| crystal | symmetry | system | method | remark | result |
|---|---|---|---|---|---|
| CrRbCs2F6 | Fm-3m, #225 | - | vdW-DF | - | total magnetic moment per atom 0.3 μB per atom |
| Rh3W(10-11) | P6_3/mmc, #194 | 9.6 Å thick film | r²SCAN | - | vacuum work function 4.6 eV |
| ordered SnSi2.5Ge1.5C2 | P1, #1 | - | LDA | - | D(E) averaged from about 0.4 eV below to about 0.4 eV above EF 0.126 states/eV per atom |
| Pd4LaSr3 | P4/mmm, #123 | neutral La-site vacancy, 32-atom simulation cell, with respect to the elemental phases | PET-OMAD-S (machine-learned potential) | - | defect formation enthalpy ΔHf 3.1 eV |
| Ti2Zr4Ge3 | Amm2, #38 | - | GGA-PBEsol | - | D(E) averaged from about 0.4 eV below to about 0.4 eV above EF 0.775 states/eV per atom; formation energy referenced to the P-62m phases of Zr2Ge and Ti2Ge 113.3 meV atom⁻¹ |
| BaAl2Si2 | I4/mmm | (101) surface, 4.0 Å film | LDA | - | D(E) averaged from about 0.2 eV below to about 0.2 eV above EF 0.473 states/eV per atom |
| EuPt2Si2 | C2/m | As substituting for Si, 1 in 12 | r²SCAN | - | D(E) averaged from about 0.4 eV below to about 0.4 eV above EF 1.110 states/eV per atom; total spin magnetic moment of the cell 0.009 Bohr magnetons; highest spin magnetic moment among all atomic sites 6.752 Bohr magnetons |
| Sc2NO | R-3m, #166 | neutral interstitial B, 28-atom simulation cell, with respect to the elemental phases | mBEEF | doubtful: it includes the strain energy of another functional's geometry | defect formation enthalpy ΔHf 3.6 eV |
| Na2Li2ZrO4 | C2/m | neutral Li interstitial, 27-atom cell, from the pure elements | SCAN+rVV10 | doubtful: it includes the strain energy of another functional's geometry | defect formation enthalpy ΔHf 1.5 eV |
| Al3ScBa6O12 | Amm2, #38 | - | HSE06 | doubtful: it includes the strain energy of another functional's geometry | formation energy referenced to the I4/mmm phases of Ba3Al2O6 and Ba3Sc2O6 0.809 meV atom⁻¹ |
| GaNi4Pt4(110) | I4/mmm, #139 | 11.1 Å thick film | HSE06 | doubtful | vacuum work function 5.2 eV |
| NiPdCo | C2/m, #12 | - | PBEsol+DMFT | - | maximum long-time d-shell magnetic moment in the paramagnetic phase 1.522 Bohr magnetons; largest instantaneous d-electron local moment 1.856 Bohr magnetons; mass enhancement factor 3.558 |
| AlMoTaTi(110) | P4mm, #99 | 11.5 Å thick film | HSE06 | doubtful: it includes the strain energy of another functional's geometry | surface energy γ 2.5 J/m2 |
| ordered VSnS1.5Se2.5 | - | neutral Se-site vacancy (site 1 of 5) in a sheet, 36-atom supercell | N12 | doubtful | vacuum work function 5.3 eV |
| Zn6S5Se(10-10) | P31m, #157 | 11.4 Å thick film | r2SCAN+SOC | - | VBM depth below vacuum 6.3 eV |
| SnMgNa2Se4 | I-4, #82 | - | r²SCAN | - | calculated minimum vertical band gap 2.270 eV |